Computed values

MgSnC2O6 (space group R-3) by DFT (r2SCAN) => distance to the next valence band 1.10 eV
Y6RhAu5 (space group Immm) by DFT (r2SCAN) => absorption of a small sphere in water (400 to 700 nm) 30 μm²/μm³, absorption of a small sphere in water (700 to 1350 nm) 6.7 μm²/μm³
SrBa2F6 (space group Immm) by DFT (r2SCAN) => bulk modulus 65 GPa
NpCeBa2S6 (space group P2_1/c) by r2SCAN+rVV10 shifted to the HSE06 gap => calculated onset above band gap 0.19 eV, onset of direct absorption at 10 per μm 2.35 eV, direct absorption at 589 nm 0.00 per μm, efficiency of an ideal solar cell 0.5 μm thick by direct absorption 16.5 %
C4H12ORe (space group C2/c) by r2SCAN+rVV10 => field gradient Vzz (Re) 58.3 ×10²¹ V/m², field gradient's asymmetry (Re) 0.00, quadrupole coupling size (Re) 2735 MHz, highest NQR line (Re) 821 MHz, field gradient Vzz (O) 0.85 ×10²¹ V/m², field gradient's asymmetry (O) 0.04
AlCaF5 (space group Immm) by DFT (r2SCAN) => mean Bader charge (Ca) 1.72 e, mean Bader charge (Al) 2.65 e, mean Bader charge (F) -0.87 e
GaNiCsF6 (space group Imma) by r2SCAN+U shifted to the HSE06 gap => refractive index at 589 nm (along a) 1.51, refractive index at 589 nm (along b) 1.50, refractive index at 589 nm (along c) 1.51
RbCs2As (space group P6_3/mmc) by r2SCAN+rVV10 => energy above hull 0.0 meV/atom, cohesive energy 1.82 eV/atom, density 3.95 g/cm³
La8Bi5Te (space group I-4) by r2SCAN+rVV10 => net moment 0.3 μB/atom
Mn4Cu3O12 (space group Immm) by r2SCAN+U => resistivity times mean free path along worst axis 174 ×10⁻¹⁶ Ω m², spin polarisation of current 60 %
CsTl2InCl4 (space group P2/m) by r2SCAN + spin-orbit coupling => valence spin splitting 0.00 meV, valence spin splitting coefficient α 0.00 eV Å, conduction spin splitting 0.00 meV, conduction spin splitting coefficient α 0.00 eV Å
Ir3Rh12Cr (space group P4/mmm) by DFT (r2SCAN) => states at the Fermi level 1.05 per eV per atom